First-principles data

According to r2SCAN meta-GGA, intermetallic Zr$_{6}$RuRh [I4/mmm] has a density of states within about 0.2 eV of the Fermi level of 0.927 states/eV per atom.
At the HSE06 hybrid DFT level, AuRh7 [Fm-3m] (-2.4% uniaxial strain along [110]) shows a density of states within about 0.2 eV of the Fermi level of 1.058 states/eV per atom, an energy relative to the unstrained cell of 8.928 meV/atom and a uniaxial stress, positive in tension of -9.081 GPa.